Computed values

Within PBEsol, ZrNbSi₂ (No. 11) is found to have a formation energy of -0.8 eV/atom. Within PBE, GaAlP₂ (No. 156) (P3m1 ordered phase, 50% dissimilar pairs) is found to have a volume of 21 Å³/atom. Within PBE, La₂Ag₄CaCd (No. 123) is found to have a volume of 25 Å³/atom. IrCuAl₂ (No. 123) (at the lattice parameters of CoCuAl₂) was studied in PBE, where its density of states within about 0.2 eV of the Fermi level equals 0.246 states/eV per atom and its mean Fermi velocity equals 7.652 10⁵ m/s. Al₄SiO₈ (No. 12) (P = 1.5 GPa) was studied in revTPSS, where its hole mass (harmonic mean over directions) equals 5.123 m_e. Re₃S₄Cl (No. 2) was studied in PBE0@PBE, where its calculated band gap equals 2.6 eV. Mg₂SSe (No. 156) was studied in BLYP, where its electron effective mass equals 0.23 m_e. Ga7AlP8 (P3m1) (-3% biaxial strain in the (0001) plane) was studied in PBEsol, where its calculated band gap equals 1.0 eV. Within PBE+U, NaNiZrO₄ (No. 74) is found to have a largest spin moment on one atom of 1.410 μB. Within PET-OMat-S+D3(BJ) (machine-learned potential), YInAlN3 (C2/m) is found to have a shear modulus (Hill average) of 107.9 GPa, a Young's modulus (Hill average) of 270.7 GPa, a Poisson's ratio (Hill average) of 0.254, a longitudinal speed of sound in a polycrystal of 7.129 km/s, a transverse speed of sound in a polycrystal of 4.093 km/s and an elastic Debye temperature of 595.9 K. 19H-SiC (No. 156) (+2.4% equibiaxial strain in (0001)) was studied in GFN1-xTB (tight binding), where its electron effective mass equals 0.64 m_e. As measured, unstrained SiC (alpha, wurtzite, P63mc) has an electron mass of 0.6 m_e (300 K). Mn₂AlTaO₆ (No. 225) was studied in MACE-MPA-0 (machine-learned potential) (remark: not the ground state; without LO-TO splitting), where its highest zone-center phonon equals 882 cm-1.